Simulation summary

compound; method; remark; bond dissociation energy at 0 K [eV]
dissociation of gaseous AsH2(NH2) into AsH2 and NH2; r²SCAN-D4//ωB97X-D3(BJ); not checked against measurements; 2.50